## low-cristobalite SiO₂(101) with 4.9 single silanol groups per square nanometre, reaction O-Hf(C5H5)2Me* + H2O → O-Hf(C5H5)2(OH)* + CH4 (co-reactant's ligand exchange; following O-H* + HfCp2Me2 → O-Hf(C5H5)2Me* + CH4; the grafted Hf is bonded to one O of the surface), 1.63 nm² cell
HSE06-D3(BJ)//r2SCAN+rVV10 results
remark: r2SCAN+rVV10 missed its lab check on barriers; the saddle may be that of another motion
transition-state energy relative to the adsorbed state: 1.14 eV
ETS relative to separated reactants: 0.47 eV
backward barrier from the adsorbed products: 2.36 eV